Simulation summary

HexSH adsorbed on amorphous SiO2 with 4.1 OH per nm², 0.69 intact molecules per nm²; r2SCAN+rVV10 (remark: this method missed its lab check; one small patch, and a learned potential made the glass; the surface is metastable, as it has a lower form); adsorption energy (negative if bound): -1.05 eV